Simulation summary

Q: What does r2SCAN+rVV10 give for Re_4 cluster on monolayer MoTe2 (most favorable lying-down configuration) (remark: the flat form isn't level)?
A: The smallest Re-Re separation within the cluster is 2.25 angstrom, the shortest interatomic distance to Te in the surface is 2.54 angstrom, the Bader net charge on the supported cluster (positive = electron-deficient) is 0.35 e, the total Hirshfeld spin moment of the cluster is 0.0 Bohr magnetons and the E_adh, frozen free-cluster reference (positive = bound) is 3.93 eV.

Task: estimate the r2SCAN+rVV10 result for a 3-atom Re cluster on bare ZrN(100) (lowest flat-lying form).
Answer: smallest Re-Re separation within the cluster 2.46 angstrom, shortest interatomic distance to N in the surface 1.94 angstrom, Bader net charge on the supported cluster (positive = electron-deficient) -1.15 e, total Hirshfeld spin moment of the cluster 0.0 Bohr magnetons and E_adh, frozen free-cluster reference (positive = bound) 10.59 eV